interstitial H in amorphous In-Hf-Zn oxide (In:Hf:Zn = 3:1:2), Fermi level at the conduction band minimum, against ½H2; HSE06 (relaxed in HSE06) (remark: a learned potential made the glass; not checked against measurements); σ of the defect formation energy E^f over all sampled sites for q = +1: 0.27 eV; site-to-site spread (1σ) in the formation energy of the -1 state with only the hydride counted for the -1 state: 0.34 eV
gaseous TeCl(NHtBu), name: (tert-butylamido)chlorotellurium; ωB97M-V//ωB97X-D3(BJ) (remark: the ion is at best metastable); E(cation//cation) − E(cation//neutral): -0.39 eV
Al(C$_2$H$_5$)I$_2$* → Al(C$_2$H$_5$)I* + I* step on a θ-CuAl$_2$(101) slab with mixed Al/Cu termination; harmonic transition-state theory on RPBE//rev-vdW-DF2; log10 of the forward rate constant in s⁻¹ at 200 °C: 12.4; log10 of the forward rate constant in s⁻¹ at 300 °C: 12.4; log10 of the forward rate constant in s⁻¹ at 400 °C: 12.3; log10(k$_{rev}$/s⁻¹) at 300 °C, per site at unit coverages: 11.4; log10 of the reactive sticking coefficient at 300 °C: 0.0
α-cristobalite SiO2(101) with 4.9 single silanols per nm², band of the antisymmetric C-H stretch of CH3 bonded to N (the higher in wavenumber of 2 such; 4 modes per cell) at the reacting site after the step O-SiMe3* + SiH(NMe2)3 → O-SiH(NMe2)2* + SiMe3(NMe2) (earlier: SiMe3(NMe2) binds at O-H and loses NMe2 as HNMe2), 1.6 nm² cell; r²SCAN+rVV10 (remark: such values missed their lab check in r2SCAN+rVV10; the product may have lower forms); mean harmonic wavenumber weighted by IR intensity: 3103 cm-1; fundamental frequency in the Morse oscillator model: 2971 cm-1; harmonic frequency with H replaced by D: 2298 cm-1
amorphous In-Zn oxide (In:Zn = 5:1), H atom (neighbours In at 1.75 Å (which has 4 O), In at 2.38 Å (5 O); nearest O at 2.66 and 2.88 Å) at an O vacancy holding two H (charge 0; as two H on metals; the missing O was bonded to 3 In; nearest metals In at 2.0 Å, In at 2.3 Å, In at 2.5 Å, Zn at 2.9 Å and In at 3.4 Å); HSE06 on r²SCAN geometries (remark: such values missed their lab check, which had only other elements; a learned potential made the glass); nuclear quadrupole coupling constant C_Q of ²H: 0.057 MHz; EFG asymmetry parameter η: 0.25
SiH$_2$-elimination step cyclo[C(CH$_3$)(SiH$_2$)CHCHCHCH]* → (MeCp)* + SiH$_2$* on an Si-terminated HfSi(210) slab (cell axes ordered b < c < a); rev-vdW-DF2 (remark: this method missed its lab check); energy barrier for the surface reaction from the adsorbed initial state: 0.37 eV
corundum (aluminum oxide), beryllium replacing aluminum, net spin 1 μB at charge 0 and 0 μB at charge -1; DD-r²SCAN; ΔQ (0/-1): 1.62 amu^½ Å; max. atomic displacement, 0/-1: 0.16 Å
interstitial O near the interface of amorphous Al2O3 on amorphous In3GaZn2O8, 3.6 Å into the amorphous Al2O3 from interface 1, bonded to 1 Al + 1 In + 1 O at charge +1, bonded to 3 Al at charge -2; TASK (remark: one site in one model; the glass itself may hold the carrier; the same calculation in HSE06 missed its lab check); E$_t$ − E$_v$ (0/-2), a-In$_3$GaZn$_2$O$_8$: 0.74 eV